orthorhombic ordered Mg0.25Hg0.5Zn0.25S (No. 31) by at 0 K, r2SCAN -> largest component of the clamped Pockels tensor 6.66 pm/V, n³r^S/ε in the optimum orientation (ε ∥ applied field) 7.90 pm/V, max. n³r^S 102.6 pm/V
Cd3AsBr3 (Pm) by at 0 K, r2SCAN+rVV10 -> largest component of the clamped Pockels tensor 7.08 pm/V, clamped n³r along the optimal direction 72.3 pm/V, maximum clamped EO figure of merit n³r/ε_r (ε_r in the field direction) 7.96 pm/V